Computed values

According to BEEF-vdW, TaZnAl$_2$ (P4/mmm, no. 123) has a DOS within ~0.2 eV of E$_F$ of 0.464 states/eV per atom and a ⟨v$_F$⟩ of 5.862 10⁵ m/s.